Calculated properties

With r²SCAN+rVV10, we obtain for a free-standing (011) film of 5 cation layers cut from polar orthorhombic (Pmn21) HfO2 (indexed on a 3.4 × 5.1 × 3.8 Å cell, with 2 × (O replaced by NH) on each face per 43 Å² cell) (remark: not checked against measurements; includes the effect of the field from its faces' net charge; it may have no barrier to the lower form; only metastable) an excess stress per surface in the direction of the 6.81 Å cell edge (positive values tensile) of -5.22 N/m, an excess stress per surface transverse to the 6.81 Å cell edge (positive values tensile) of 3.21 N/m and a magnitude of the excess shear stress per face along the 6.81 Å cell edge of 2.08 N/m.

With harmonic transition-state theory on RPBE//rev-vdW-DF2, we obtain for the reaction TiCpCl3* → TiCpCl2* + Cl* on Al-terminated Al3Ti(110) precovered with 7.1 CH3 per nm² (1.4 nm² cell) (remark: an adsorbed state may be short-lived; the layer has a lower arrangement that the search missed; the saddle has no imaginary mode on a rigid slab; the program warned about an electronic state; the search may have missed a lower arrangement of the layer; the layer is metastable; may be too fast, as any rise to the separated fragments isn't counted; the reactant is unbound in this method, so this means little) a log10(k_f/s⁻¹) at 200 °C of -4.0, a log10(k_f/s⁻¹) at 300 °C of -1.1 and a log10(k_f/s⁻¹) at 400 °C of 1.0.

With r2SCAN meta-GGA, we obtain for Mo substituting for Si at the coincidence interface of Si-terminated CoSi2(111) with N-terminated WC-type TaN(0001) (substituting on the most open Si site, one solute atom per 0.86 nm², matched at 7:12 surface cells, rotated by 10.9°, TaN strained by -2.2% and -2.2%) (remark: not checked against measurements; an idealized interface, with no sites tried inside the TaN; a lower structure may exist; the clean interface may be only metastable) a solute binding energy relative to a substitutional site in bulk CoSi2, negative if bound of 0.27 eV.

Calculations on the etch reaction Ni(s) + 2 CH3COOH(g) → Ni(CH3COO)2(g) + H2(g) of bulk Ni (Fm-3m) with rev-vdW-DF2//r²SCAN+rVV10 (remark: only r2SCAN+rVV10 has a lab check's verdict; a structure isn't fully relaxed; another spin state is close in energy) yield an overall reaction energy per removed atom of 1.37 eV.

With rev-vdW-DF2//r²SCAN+rVV10, we obtain for the etch step *ZnF + HF(g) → *ZnF-F + H (on 1 O), where F is shared with Zn and Zn (HF splitting its H-F bond) on fluorinated wurtzite ZnO (10-10) surface carrying 11.9 F atoms per nm² (at a site with one Zn that starts bonded to O at 1.88, O at 1.93, O at 1.99 and F at 2.05 Å, 1.34 nm² cell) (remark: not checked against measurements; a higher saddle may lie on the way; the saddle covers only a later part of the step; the surface is metastable, as it has a lower form) an activation barrier with respect to the path's initial configuration of 0.11 eV, a relative TS energy (separated reactants = 0) of -0.64 eV and an effective activation energy E_a,eff (greatest rise from any state to any later state) of 0.11 eV.

With r2SCAN meta-GGA, we obtain for MgZnO2(Pmc21):Zr_Mg 6.25%, 1.3×10²¹ cm⁻³ (ordered alloy, periodic array of neutral dopants, at the undoped r2SCAN lattice, no spin-orbit coupling) (remark: not checked against measurements) a host-core-aligned shift of the valence band maximum (VBM) with doping of -0.078 eV, an unfolded spectral weight of the valence band maximum of 89 %, a projection of the VBM state onto Zr of 0.1 %, a CBM shift upon doping, with host-core alignment of -0.128 eV, a spectral weight retained by the conduction band edge of 98 % and a Zr-projected weight of the conduction-band edge of 1.6 %.

With r²SCAN ΔSCF, we obtain for a random atom in amorphous InGaZnO_x (In/Ga/Zn molar ratio 2/1/1) (defect-free) (remark: not checked against measurements; a learned potential made the glass) a site-averaged In 3d CLS (16 sites, site BE minus mean In BE in the defect-free film) of -0.04 eV, an E_b(In 3d, lowest of 16 sites) − E_b(In 3d, defect-free film mean) of -0.61 eV, an In 3d chemical shift with respect to the average In 3d binding energy in the defect-free film, highest of 16 sites of 0.73 eV, a dispersion (1 s.d.) of indium 3d core-level shifts among 16 sites of 0.31 eV, a site-averaged In 3d CLS in 5-fold oxygen coordination (7 sites, site BE minus mean In BE in the defect-free film) of 0.08 eV and a site-averaged In 3d CLS in 6-fold oxygen coordination (9 sites, site BE minus mean In BE in the defect-free film) of -0.13 eV.

Calculations on one excess Sr atom in hydrogenated a-Si with 10% H (Fermi level at mid-gap) with DD-PBE0 on r²SCAN geometries (remark: not checked against measurements; a learned potential made the glass; no lower charge was tried) yield a thermodynamically stable charge state of 0.00 e.